DFT results

Calculations on oxovanadium(V) phosphate (VPO₅) [P4/nmm, no. 129] with LDA (remark: doubtful: it relaxed to a cell whose proportions differ from the given one's by over 8%) yield a hole conductivity effective mass (directional harmonic mean) of 1.654 mₑ.

With r²SCAN, we obtain for Ni substituting for Ir in Hf2MnIr [Fm-3m] (1 in 8) (remark: doubtful: it includes the strain energy of another functional's geometry) a substitution energy E_sub of 1.75 eV.

Calculations on the (101) surface of tetragonal Fe2B [I4/mcm] (6.4 Å film) with PBEsol yield a work function φ of 4.41 eV. Experiment gives Fe2B (I4/mcm) a work function of 3.3 eV.

With r²SCAN, we obtain for LaPtPdAl₂ (100) [P4/nmm, no. 129] (6.5 Å thin film) an avg. NN distance rNN of 2.603 Å, a film thickness t from the outermost nuclear positions of 4.722 Å and a minimum distance between any two atoms of 2.422 Å.

With GAM, we obtain for V7Ir [I4/mmm] an electronic DOS in a window of about ±0.4 eV centered on the Fermi energy of 1.036 states/eV per atom.

Calculations on Mn_Ge in GeAs₂Te₄ [R3̄m, no. 166] (substitution level 1/4) with r2SCAN+rVV10 yield a net magnetic moment of the simulation cell (spin only) of 5 Bohr magnetons and a maximum site-projected spin moment of 4.403 Bohr magnetons.

With PBEsol, we obtain for PbCd₂ZnSe₄ (010) [Cm, no. 8] (8.5 Å thin film) an ionisation energy of 5.29 eV.

Calculations on monoclinic indium digermanate with MACE-MPA-0 (machine-learned potential) yield a ΔEf of -1.79 eV per atom.

Calculations on neutral V_Hf in HfIrGe [P6₃mc, no. 186] (calculated in a cell of 36 atoms) with r2SCAN+SOC yield an electronic DOS in a window of about ±0.4 eV centered on the Fermi energy of 0.545 states/eV per atom.

With PBEsol, we obtain for Sc₅GaN₆ [C2/m, no. 12] a lowest ω_opt(Γ) (< 0 if imaginary) of 129.7 1/cm.

With r²SCAN, we obtain for ScHfNi (001) [Pnma, no. 62] (15.3 Å thin film) an avg. NN distance rNN of 2.491 Å, a film thickness t from the outermost nuclear positions of 14.12 Å and a minimum distance between any two atoms of 2.402 Å.

Calculations on Fe_Sn (site 1 of 2) in stannic sulfide (SnS₂) [R3̄m, no. 166] (substitution level 1/12) with r²SCAN (remark: doubtful: the run may have ended in a false, metastable or unconverged electronic or spin state) yield a calculated largest eigenvalue gap in the neighborhood of the Fermi level of 0.404 eV and a calculated energy separation between the highest filled and lowest empty states of 0.000 eV. Experiment gives undoped SnS2 (P-3m1) a band gap of 2.28 eV (single crystal, 300 K, indirect, XPS and IPES).

With MACE-MPA-0 (machine-learned potential), we obtain for Sr₃Au₂Sn₄ [C2/m, no. 12] a bulk elastic modulus of 40 GPa.

Calculations on Ta3Nb4Rh [P4/mmm] with PET-OMat-S (machine-learned potential) (remark: without LO-TO splitting) yield a highest optical phonon frequency at Γ of 214 1/cm.

Calculations on Sn₂GeSi (010) [P2₁/m, no. 11] (slab thickness 6.4 Å, H-passivated) with HSE06 yield a calculated E_gap of 1.90 eV.

With HSE06, we obtain for Ba₂IrO₆ (110) [Fm3̄m, no. 225] (5.7 Å thin film) a work function φ of 5.53 eV.

With PBEsol, we obtain for Pd_Ir (next to 6 Ir and 6 Ta) in Ta₄Ir₅ [I4/mmm, no. 139] (substitution level 1/15) a substitution energy E_sub of 0.79 eV.

With mBEEF, we obtain for a (311) thin film of gold dialuminide (AuAl₂) (t ≈ 13 Å, outermost Al atoms replaced with Sn) a calculated E_gap of 0.00 eV.

With PBEsol, we obtain for neutral V_Pd in Mg₂PdZn₅ [I4/mmm, no. 139] (32-atom supercell, referenced to the pure elements) a formation energy of 1.77 eV.

Calculations on In₄AlAs₃Sb₂ [Cm, no. 8] with r²SCAN yield an a-axis length of 22.85 Å, a lattice parameter b of 4.378 Å, a length of lattice vector c of 6.176 Å, a crystallographic density Dx of 5.327 g/cm^3, an avg. NN distance rNN of 2.617 Å and a β angle of the conventional unit cell of 105.6 degrees.

Calculations on Cd_Pd (site 2 of 3) in SrPd₁₂ [Immm, no. 71] (substitution level 1/24) with HSE06 yield an electronic DOS in a window of about ±0.4 eV centered on the Fermi energy of 0.789 states/eV per atom.

With HSE06, we obtain for Ba substituting for K (8-fold site) in K2P3 [Fddd] (1 in 16) a calculated largest eigenvalue gap in the neighborhood of the Fermi level of 1.292 eV and a calculated energy separation between the highest filled and lowest empty states of 0.000 eV.

Calculations on Zn_Al in GaAlNAs [Pmn2₁, no. 31] (substitution level 1/8) with r²SCAN yield an a-axis length of 3.462 Å, a lattice parameter b of 7.290 Å, a length of lattice vector c of 4.956 Å, an average nearest-neighbor distance at the 3-coordinate dopant site of 2.128 Å and a volumetric strain based on volume per atom of 0.183 %.

Calculations on Ti3NiAg2Al15 [Cm] with PBEsol yield an electronic DOS in a window of about ±0.4 eV centered on the Fermi energy of 0.496 states/eV per atom and a ΔH_mix relative to TiNiAl₅ (R3m) and TiAgAl₅ (R3m) of 10.54 meV/atom.

With r²SCAN, we obtain for SnGe (101̄0) [P6₃mc, no. 186] (slab thickness 7.5 Å, H-passivated) a surface energy referenced to the bulk and molecular H₂ of 0.373 J/m^2.

With LDA, we obtain for θ-Al₂Cu (remark: doubtful: it includes the strain energy of another functional's geometry) a ΔEf of -0.19 eV per atom. Experiment gives it a formation enthalpy of -40.2 kJ/mol, or -0.139 eV/atom (θ).

With r²SCAN, we obtain for Pd_Pt in Sc₃Pt₂Au [P4/mmm, no. 123] (substitution level 1/8) an a-axis length of 3.299 Å, a length of lattice vector c of 10.08 Å, an average nearest-neighbor distance at the 8-coordinate dopant site of 2.860 Å and a volumetric strain based on volume per atom of 0.054 %.

With PET-OMAD-S (machine-learned potential), we obtain for Cu₂CdGeS₃Se [Cm, no. 8] (remark: without LO-TO splitting) a highest optical phonon frequency at Γ of 356 1/cm.

With BEEF-vdW, we obtain for neutral Oᵢ in Lu₅Tl₃ [P6₃/mcm, no. 193] (32-atom supercell, Tl-rich conditions) (remark: doubtful: it includes the strain energy of another functional's geometry) a formation energy of -5.54 eV.

Calculations on Ti3VTe8 [R-3m] with HSE06+D3(BJ) (remark: doubtful: the cells may be in different spin or electronic states, so their differences needn't come from the stated change) yield a magnetic moment of 0.14 μB/atom.

Calculations on a neutral Ti-on-Cr antisite in Ti2Cr2C3N [R-3m] (32-atom cell, from the pure elements) with r2SCAN-L (remark: doubtful: it includes the strain energy of another functional's geometry) yield a formation energy of -2.18 eV.

With MS0, we obtain for BaNi₂Ga₂ [I4/mmm, no. 139] an electronic DOS in a window of about ±0.2 eV centered on the Fermi energy of 0.611 states/eV per atom.